compound; case; theory; remark; interaction energy ΔE_int at 0.6 Å [eV]; interaction energy ΔE_int at 0.7 Å [eV]; interaction energy ΔE_int at 0.8 Å [eV]; interaction energy ΔE_int at 0.9 Å [eV]; interaction energy ΔE_int at 1 Å [eV]; interaction energy ΔE_int at 1.1 Å [eV]
single gas-phase pair of neutral Ti and As atoms; lowest electronic state found, relative to the separate atoms; scalar-relativistic MP2; not checked against measurements; 686.4; 414.3; 263.2; 168.6; 107.6; 68.42